Simulation summary

Task: estimate the hybrid DFT (HSE06) result for trigonal LaScNpO6 (#163).
Answer: calculated min. direct gap 3.94 eV

Q: What does hybrid DFT (HSE06) give for monoclinic C4H3N5 (#14)?
A: The calculated min. direct gap is 4.47 eV and the calculated SOC-corrected band gap is 4.46 eV.

Q: What does r2SCAN+U+rVV10 give for trigonal KVAsI6 (#149)?
A: The calculated min. direct gap is 1.96 eV and the calculated SOC-corrected band gap is 1.82 eV.

Task: estimate the hybrid DFT (HSE06) result for orthorhombic DyErAg2Te4 (#35) (remark: 4f levels left out).
Answer: calculated min. direct gap 1.45 eV, calculated SOC-corrected band gap 1.34 eV and calculated Eg^dir (with SOC) 1.38 eV